| formula | space group | case | theory | E_vac − E_VBM [eV] |
|---|---|---|---|---|
| RbGeSbBr6 | P312 | (11-20) surface, 3.6 Å film | hybrid DFT (HSE06) | 6.50 |
| rhombohedral Cd₂Hg₂STe₃(112̄0) surface | No. 160 | d_slab = 4.5 Å | DFT (r2SCAN) | 5.53 |
| InGa2As2Sb | Imm2 | (100) surface, 8.4 Å film | hybrid DFT (HSE06) | 5.11 |
| Ag3Br2Cl2 | P-1 | (100) surface, 7.8 Å film | r²SCAN+SOC | 6.58 |